{"compound": "Zr2Sn3S5Se5", "space_group": "P3m1", "system": "Cl substituting for S (site 3 of 5), 1 in 15", "method": "rVV10", "substitution energy E_sub [eV]": -0.3}
{"compound": "rhombohedral CoPtO2", "space_group": "R-3m", "system": "Ag_Pt defect, doped with 14.3% silver", "method": "HSE06", "electronic density of states near the Fermi level (within about 0.4 eV) [states/eV per atom]": 0.049}
{"compound": "rhombohedral IrSr2Ba2S6", "space_group": "R32", "method": "LAK", "optical reflectance for 589 nm light [%]": 18.48, "n(589 nm)": 2.507, "optical extinction coefficient at a wavelength of 589 nm": 0.057, "n(193 nm)": 2.133, "optical extinction coefficient at a wavelength of 193 nm": 1.315}
{"compound": "tetragonal Ga2NiRhLa(100) surface", "space_group": "P4/nmm", "system": "slab thickness = 8.5 Å", "method": "HISS", "calculated E_gap [eV]": 0.0}
{"compound": "tetragonal GaIrY2", "space_group": "P4/mmm", "system": "v_Ir^{×} defect, 32-atom cell, chemical potentials of the pure elements", "method": "HSE06", "remark": "doubtful: it includes the strain energy of another functional's geometry", "formation energy [eV]": 1.2}
{"compound": "monoclinic ZnBeTe2", "space_group": "Cm", "method": "PBEsol", "min. optical phonon freq. at Γ (imag. as negative) [cm^-1]": 47.30}
{"compound": "rhombohedral NbCrCN", "space_group": "R3m", "method": "OFR2", "electronic density of states near the Fermi level (within about 0.4 eV) [states/eV per atom]": 0.274, "degree of spin polarisation around EF [%]": -32.00, "maximum local spin moment [μ_B]": 2.309}
{"compound": "rhombohedral TaLi7O6", "space_group": "R3", "system": "Sn_Li defect (site 1 of 3), 1 of 14 replaced", "method": "r2SCAN", "substitution energy E_sub [eV]": 6.3}
{"compound": "tetragonal CuFe2Zr3(110) surface", "space_group": "P4/mmm", "system": "slab thickness = 6.6 Å", "method": "LDA", "electronic density of states near the Fermi level (within about 0.2 eV) [states/eV per atom]": 0.891}
{"compound": "Ti2MnTe6", "system": "neutral Te vacancy (next to 1 Mn and 2 Ti) in a sheet, 27-atom cell", "method": "PBEsol", "remark": "doubtful", "cell spin magnetic moment [μ_B]": 7.78}
{"compound": "rhombohedral Lu4Ca3O9", "space_group": "R3", "system": "v_Lu^{×} defect (site 4 of 4), 32-atom host supercell", "method": "HSE06", "calculated maximum gap around the Fermi energy [eV]": 4.292, "calculated E_LUMO − E_HOMO [eV]": 0.190, "cell spin magnetic moment [μ_B]": 3, "maximum local spin moment [μ_B]": 0.517}
{"compound": "orthorhombic Ag2CaTeSe4", "space_group": "Imma", "system": "Te_Ca^{×} defect, 32-atom host supercell", "method": "PBEsol", "electronic density of states near the Fermi level (within about 0.4 eV) [states/eV per atom]": 0.282}
{"compound": "Rb2Sr4Bi2O9F", "space_group": "Cm", "system": "far pair", "method": "TPSSh", "remark": "doubtful: it includes the strain energy of another functional's geometry", "pairwise interaction energy ΔE_int (positive = repulsive) [eV]": -1.761}
{"compound": "hexagonal Mo2TaCN2", "space_group": "P-6m2", "method": "GAM", "remark": "doubtful: it includes the strain energy of another functional's geometry", "E_f [eV per atom]": 0.0}
{"compound": "V5Ru2Fe", "space_group": "I4/mmm", "system": "(100) surface, 6.2 Å film", "method": "HSE06", "electronic density of states near the Fermi level (within about 0.2 eV) [states/eV per atom]": 0.579}
{"compound": "monoclinic Bi3AsSe3(010) surface", "space_group": "P2_1/m", "system": "slab thickness = 10.5 Å", "method": "PBEsol", "E_vac − E_VBM [eV]": 4.8}
{"compound": "tetragonal AuPd5Sr8", "space_group": "I-4", "method": "vdW-DF-cx", "remark": "doubtful: it includes the strain energy of another functional's geometry", "E_f [eV per atom]": -0.6}
{"compound": "Mo2Rh2Pt5", "space_group": "C2/m", "system": "(001) surface, 15.6 Å film", "method": "r2SCAN", "surface energy γ [J/m2]": 3.0}
{"compound": "rhombohedral SnMnTl2Cl6", "space_group": "R-3", "method": "r2SCAN+rVV10", "remark": "not the ground state", "maximum local spin moment [μ_B]": 4.518}
{"compound": "trigonal AlGa5N5As", "space_group": "P3", "system": "In_Ga defect (site 3 of 3), doped with 20% indium", "method": "LDA", "energy at which optical absorption first reaches 10 per micrometre [eV]": 3.050, "optical reflectance for 589 nm light [%]": 24.44, "n(589 nm)": 2.943, "optical extinction coefficient at a wavelength of 589 nm": 0.183, "n(193 nm)": 2.343, "optical extinction coefficient at a wavelength of 193 nm": 1.890}
{"compound": "rhombohedral IrKS2(11-20) surface", "space_group": "R-3m", "system": "slab thickness = 3.7 Å", "method": "mBEEF", "work function Φ [eV]": 2.9}
{"compound": "monoclinic InAgBaP2", "space_group": "C2/m", "method": "vdW-DF-C09", "remark": "doubtful: it includes the strain energy of another functional's geometry", "E_f [eV per atom]": -0.5}
{"compound": "tetragonal Pd6ScLa", "space_group": "P4/mmm", "system": "In_Pd defect (next to 8 Pd and 4 Sc), 1 of 24 replaced", "method": "optB88-vdW", "remark": "doubtful: it includes the strain energy of another functional's geometry", "substitution energy E_sub [eV]": -0.7}
{"compound": "Ti2VGe2", "space_group": "P4/mbm", "system": "(101) surface, 9.3 Å film", "method": "r2SCAN", "work function Φ [eV]": 4.1}
{"compound": "trigonal Cd6STe5", "space_group": "P3m1", "system": "Ag_Cd defect (site 4 of 6), 1 of 18 replaced", "method": "vdW-DF-cx", "remark": "doubtful: the moment doesn't fit the electron count, so bands are partly filled on this k-mesh", "cell spin magnetic moment [μ_B]": 0.552, "maximum local spin moment [μ_B]": 0.049}
{"compound": "monoclinic MgCa2Li4Si2N6", "space_group": "C2/m", "system": "In_Si defect, 1 of 4 replaced", "method": "vdW-DF-cx", "remark": "doubtful: it includes the strain energy of another functional's geometry", "substitution energy E_sub [eV]": 5.9}
{"compound": "triclinic NiAgSO4F", "space_group": "P-1", "system": "v_F^{×} defect, 32-atom host supercell", "method": "r2SCAN+rVV10", "cell spin magnetic moment [μ_B]": 1, "maximum local spin moment [μ_B]": 1.720}
{"compound": "SrCoSi", "space_group": "P4/nmm", "system": "(100) surface, 9.7 Å film", "method": "HSE06", "work function Φ [eV]": 3.1}
{"compound": "Ag3PtMg2O6", "system": "(010) slab, film thickness ca. 14 Å, Miller–Bravais indices {11-20} in the underlying hexagonal lattice", "method": "HSE06", "electronic density of states near the Fermi level (within about 0.2 eV) [states/eV per atom]": 0.365}
{"compound": "stannite-type InZn2CuS4", "method": "LDA", "remark": "doubtful: it includes the strain energy of another functional's geometry", "E_f [eV per atom]": -0.7}
{"compound": "trigonal MnTiTe4", "space_group": "P-3m1", "method": "PBEsol+DMFT", "largest screened d-shell local moment in the paramagnetic phase [μ_B]": 3.100, "largest instantaneous d-shell magnetic moment [μ_B]": 3.333}
{"compound": "monoclinic Zn4Au2Zr3(001) surface", "space_group": "C2/m", "system": "slab thickness = 7.0 Å", "method": "r2SCAN+SOC", "calculated E_gap [eV]": 0.0}